DFT results

When Zn₃Cd₄SeTe₆ (space group Cm) is calculated with PET-MAD-S 1.6 (machine-learned potential) (remark: without LO-TO splitting), the highest zone-center phonon is 201 cm-1.